First-principles data

With HSE06, we obtain for Zn8Se3Te5 (space group P3m1) a calculated lowest direct bandgap of 1.510 eV. With PBEsol, we obtain for hexagonal Sc2Te (space group P63mc) a heat of formation of -0.61 eV atom⁻¹. With SevenNet-l3i5 (machine-learned potential), we obtain for tetragonal Cd4SSeTe2 (space group P-4m2) a heat of formation of -0.53 eV atom⁻¹. With SevenNet-l3i5 (machine-learned potential), we obtain for tetragonal ordered Tl2Se2.5Te0.5 (space group I4/m) a lowest zone-center optical phonon frequency (negative if imaginary) of -80.05 cm-1.